DFT results

Formula; System; Functional; Remark; Result
(Mg, Hf)-codoped wurtzite AlN (25% and 25% of cation sites, respectively) with the dopants ordered into continuous columns parallel to c; Al24Mg12Hf12N48 supercell, zero stress; PBEsol; the same calculation in HSE06 missed its lab check; computed E_gap (counting any defect levels) 2.66 eV
anatase TiO2 supercell of 16 formula units with 1 Ga and 1 V substituting for Ti; most stable arrangement identified, P1 cell fully relaxed at 0 GPa; HSE06 on r²SCAN+rVV10 geometries; not checked against measurements; computed E_gap 3.41 eV